Computed values

rhombohedral scandium gallium aluminum oxide (ScGa2AlO6) (#148) by DFT-PBEsol => average electron effective mass 0.39 mₑ
monoclinic Mg2Cd2Hg2Te3S3 (#5) by DFT-PBEsol => heat of formation -0.58 eV atom⁻¹
tetragonal CdY2Ag intermetallic (#123), -1.2% (001) biaxial strain by DFT-r2SCAN => lowest ω_opt(Γ) (< 0 if imaginary) 81.88 cm⁻¹
rhombohedral Sn5SSe3Te (#160), +0.75% [0001] uniaxial strain by SevenNet-l3i5 (machine-learned potential) => strain energy 0.083 meV/atom, axial stress under uniaxial loading (tensile positive) 0.132 GPa